Crystal & Symmetry & System & Method & Remark & Result \\
\hline
Pd & Fm-3m, no. 225 & He$_\text{i}$, other low-energy He position, CN = 4 (Pd), 1.61 Å to the nearest regular Pd lattice site & r2SCAN+rVV10 on rescaled r2SCAN geometries & not checked against measurements; run without spin, though r2SCAN would give the crystal moments & relative energy E$_{rel}$ with respect to the site most favoured by r2SCAN (He with 6 neighbouring Pd, no zero-point correction) 0.12 eV \\
PtAl$_{2}$ & Fm-3m, no. 225 & C$_\text{i}$, other low-energy geometry: C_Pt with the ejected host Pt off-lattice, C–Al coordination number 6, C offset 0.60 Å from the nearest ideal Pt site & r2SCAN+rVV10 on rescaled r2SCAN geometries & not checked against measurements; the lowest interstitial has a host atom off its site, which may take a high barrier to reach & energy relative to r2SCAN's most stable site (C next to 5 Al, host Pt displaced off the lattice sites), without zero-point energy 0.00 eV \\
Ta$_{2}$N & P-31m, no. 162 & S$_\text{i}$, other low-energy S position, neighbour shell 6 Ta/1 N, with host N displaced from ideal sites, 2.07 Å from the nearest ideal Ta site & RPBE on rescaled r2SCAN geometries & not checked against measurements; the lowest interstitial has a host atom off its site, which may take a high barrier to reach & ZPE-uncorrected site energy measured from the r2SCAN-preferred sulfur site (coordination of 6 Ta and 1 N, host nitrogen displaced off the lattice sites) 0.06 eV \\